DFT results

Crystal  Symmetry  measured  Theory  Result
Cd3SnSe5  C222  -  r2SCAN+rVV10  conduction-band density of states effective mass 0.14 m_0; minimum directional electron effective mass 0.15 m_0; effective electron mass mn* in the direction of largest mass 0.16 m_0; CB to CB+1 separation ΔE at the CBM k-point 1.03 eV; hole density-of-states effective mass 1.77 m_0; effective hole mass mh* along the direction of smallest mass 1.01 m_0
CdI2-type germanium(II) iodide  P-3m1  cohesive energy = 2.31 eV per atom (heats of formation)  r2SCAN+rVV10  calculated density 5.09 g/cm^3; formation energy with respect to competing phases -42 meV/atom; cohesive energy 2.63 eV atom⁻¹
lanthanum orthoborate  Pnma  static permittivity = 11.8 (ceramic, at about 15 GHz, sintered at 1300 C)  r2SCAN+rVV10  static relative permittivity 13.4
BaCrF8 (barium chromium fluoride)  P-1  -  r2SCAN+rVV10  calculated density 4.36 g/cm^3; formation energy with respect to competing phases 18 meV/atom; cohesive energy 4.08 eV atom⁻¹